Simulation summary

Crystal, Symmetry, System, Theory, Result
Hf₂SiO₆, C2/c, -, GGA-PBE, volume 12.1 Å³ per atom
antifluorite Li₂Po, -, -, GGA-PBE, formation energy -0.86 eV per atom
Sc₂Hf₅O₁₃ (scandium hafnium oxide), P1, -, r²SCAN, density 8.72 g/cm³; energy above competing phases 47 meV/atom; cohesive energy 7.61 eV/atom
Rb6NaO2I, Fm-3m, -, r2SCAN+rVV10, density 3.21 g/cm³; cohesive energy 2.29 eV/atom
ScSBr, Pmmn, -, GW (G0W0@r2SCAN), calculated band gap 3.90 eV
LuAgIn intermetallic, P6̄2m, spin-unpolarized, r²SCAN, bulk modulus 83 GPa
RhVO₄ (rhodium vanadium oxide), Cmcm, -, r2SCAN+U, formation energy -1.78 eV per atom
C₃H₃S₂Br, Fmm2, -, r2SCAN+D4, formation energy 0.02 eV per atom
Ba₂CaI₆ (barium calcium iodide), Fm3̄m, -, r2SCAN+rVV10, formation energy -1.79 eV per atom
PaTaN₃ (protactinium tantalum nitride), Pnma, -, r²SCAN, formation energy -1.62 eV per atom
Fe₈N₇ (iron nitride), R3̄m, -, r²SCAN, formation energy -0.06 eV per atom
Tl₃AgTe₂ (thallium silver telluride), P2₁/m, -, r2SCAN+rVV10, density 8.86 g/cm³; energy above competing phases 7 meV/atom; cohesive energy 2.83 eV/atom
BaB₂O₄, P2₁2₁2₁, -, r²SCAN, magnetic moment 0.00 μB per atom
KFeVO4, I-4, -, GGA-PBE, largest atomic moment 3.12 μB; magnetisation 0.36 T; size of the spin polarisation at Fermi level 100 %; lead of parallel spins over the best other order 34 meV per magnetic atom
LiBiF₄ (lithium bismuth fluoride), Pmmn, -, HSE, magnetic moment 0.00 μB per atom
LaPaN₂Te, I4mm, -, GGA-PBE, formation energy -1.69 eV per atom
Sr₃Si₂As₄, C2/c, -, r²SCAN, magnetic moment 0.00 μB per atom
Sn₃As₂ (tin arsenide), P3̄m1, -, r²SCAN, formation energy 0.02 eV per atom
PuCm₂O₅, R3̄m, -, GGA-PBEsol, Debye mean of the sound speeds 2.43 km/s; highest sound speed in any direction 4.90 km/s; lowest sound speed in any direction 1.75 km/s; acoustic impedance of a polycrystal 54.0 MRayl; least lattice thermal conductivity at 300 K by Cahill's model 0.78 W/(m K)
AgAlSi₂As₄, I4̄, -, r2SCAN+rVV10, formation energy -0.17 eV per atom
NiGeTe, Pc, spin-unpolarized, r²SCAN, volume 18.7 Å³ per atom
Ag₃AsCl₆, C2/m, -, r²SCAN, volume 25.2 Å³ per atom
CrMoI2Cl4, Fdd2, -, r2SCAN+U+rVV10, magnetic moment 0.75 μB per atom
CdSeO₄, Cmcm, -, HSE, calculated band gap 3.90 eV
RuIr intermetallic, P6̄m2, -, r²SCAN, volume 13.8 Å³ per atom
ThAu2, P6/mmm, -, r²SCAN, magnetic moment 0.00 μB per atom
LuMn₂ intermetallic, Cmcm, -, r²SCAN, volume 18.3 Å³ per atom
NdBiCuO4, I4mm, -, vdW-DF3-opt2, mean voltage with Li down to 1.5 V 2.02 V; capacity for Li down to 1.5 V 279 mAh/g
GeH₂Br₂, C2/c, -, r2SCAN+D4, density 3.10 g/cm³; energy above competing phases 27 meV/atom
FeV2Se4, I-4m2, -, r2SCAN+rVV10, magnetic moment 0.00 μB per atom
HfIrSb, P-62m, -, rev-vdW-DF2, density 14.09 g/cm³; energy above competing phases 316 meV/atom; states at Fermi level 0.19 per eV per atom
AgBiSe2, P21/m, -, r2SCAN+rVV10, magnetic moment 0.00 μB per atom